DFT results

| Formula | Symmetry | Method | Formation energy [eV per atom] |
|---|---|---|---|
| AgCd2AlO4 | I-42m | B3LYP | -1.67 |
| CsCl-type CdLa | - | r2SCAN | -0.37 |
| Ag2NbPd5 | I4/mmm, #139 | r2SCAN | -0.28 |
| Cd3O5Si | P4/nmm, #129 | r2SCAN | -1.89 |
| Ba3IrO5 | Immm, #71 | r2SCAN | -2.27 |
| MoN4Zn3 | Pmn21, #31 | HSE06 | -0.23 |
| Ba3Si2As4 | C2/c | HSE06 | -0.94 |
| Ga3LaPd2 | P6/mmm, #191 | PBEsol | -0.79 |
| Ba2La2O5 | Pnma, #62 | HSE06 | -3.04 |
| BCu2InSe4 | I-4, #82 | r2SCAN | -0.35 |
| La4P2Br3 | P-3m1 | vdW-DF-cx | -1.76 |
| F6NiZn | R-3, #148 | r2SCAN | -2.05 |
| AuCuSe2Te2 | P2/c, #13 | r2SCAN+rVV10 | -0.08 |
| ClCoCu6O8 | Fm-3m, #225 | r2SCAN+U | -0.82 |
| AuHgPd2 | Fm-3m, #225 | r2SCAN | -0.20 |
| BaZnO2 | P3121 | r2SCANh | -2.28 |